Computed values

With PET-OMat-S (machine-learned potential), we obtain for an In(La)^0 center in La2IrIn8 (space group P4/mmm, tetragonal) (33-atom cell, chemical potentials of the pure elements) a ΔE_f of 2.68 eV.
With rVV10, we obtain for a V(Se)^0 center (next to 3 Zr) in LiZrMn2Se6 (space group P-3m1, trigonal) (cell size N_atoms = 30) (remark: doubtful) a net magnetic moment of the simulation cell (spin only) of 21.34 Bohr magnetons.
Calculations on a V(O)^0 center (site 1 of 7) in LiCrP2O7 (space group P21, monoclinic) (44-atom cell, chemical potentials of the pure elements) with r²SCAN+rVV10 (remark: doubtful: it includes the strain energy of another functional's geometry) yield a ΔE_f of 4.73 eV.
Calculations on an As(S) center (next to 2 Mo and 1 V) in ZrMo2VS8 (space group Pmm2, orthorhombic) (on 1 of 16 sublattice sites) with rVV10 yield a N(E) within ~0.4 eV of E_F of 0.641 states/eV per atom.
Calculations on a Li(Cu) center in UCuAs2 (space group P4/nmm, tetragonal) (on 1 of 8 sublattice sites) with PBEsol yield a N(E) within ~0.4 eV of E_F of 1.526 states/eV per atom, a spin polarisation in the vicinity of the Fermi level of 76.21 %, a net magnetic moment of the simulation cell (spin only) of 17.59 Bohr magnetons and a maximum spin magnetic moment on a single atom of 1.919 Bohr magnetons.
Calculations on VPd2Zn (110) (space group P4/mmm, tetragonal) (slab thickness = 7.7 Å) with LDA (remark: doubtful: it includes the strain energy of another functional's geometry) yield a surface energy σ of 2.41 J/m^2.
Calculations on ordered Cs0.5Rb0.5SbS2 (space group C2, monoclinic) with r2SCAN yield an a of 9.198 angstrom, a lattice constant b of 10.27 angstrom and a lattice constant c of 6.890 angstrom.
With HSE06, we obtain for a C(i)^0 center in Sc5CSe4 (space group I4/m, tetragonal) (cell size N_atoms = 30) a N(E) within ~0.4 eV of E_F of 0.329 states/eV per atom.
Calculations on NaBGeO4 (100) (space group I-4, tetragonal) (slab thickness = 7.2 Å) with LAK yield an ionization potential (IP) of 5.26 eV.
Calculations on a neutral H vacancy (next to 6 Rb) in Rb3KH4 (space group Pm-3m) (32-atom cell) with rMGGAC yield a theoretical largest energy gap near the Fermi level of 2.387 eV and a theoretical E_LUMO − E_HOMO of 0.728 eV.
Calculations on MnFeAl12 (space group Amm2, orthorhombic) with r2SCAN yield a N(E) within ~0.4 eV of E_F of 0.284 states/eV per atom.
Calculations on the (101) surface of RhCu4Zn5 (space group P4/mmm) (5.8 Å film) with vdW-DF-cx yield an E_vac − E_F of 3.96 eV.
With LDA, we obtain for a neutral O vacancy (4-fold site) in Mg2V2O7 (space group C2/m) (33-atom cell, from the pure elements) (remark: doubtful: it includes the strain energy of another functional's geometry) a ΔE_f of 5.24 eV.
With DSH, we obtain for Ti substituting for V in Rb2VMnF6 (space group Fm-3m) (1 in 4) (remark: doubtful) a theoretical largest energy gap near the Fermi level of 3.924 eV and a theoretical E_LUMO − E_HOMO of 3.924 eV.
Calculations on Ni5O8 (100) (space group C2/m, monoclinic) (slab thickness = 13.5 Å) with HSE06 (remark: not the ground state) yield an ionization potential (IP) of 6.40 eV.
Calculations on an I(Te) center in AgBiTe2 (space group R-3m, rhombohedral) (on 1 of 14 sublattice sites) with PBEsol (remark: doubtful) yield a N(E) within ~0.4 eV of E_F of 0.230 states/eV per atom.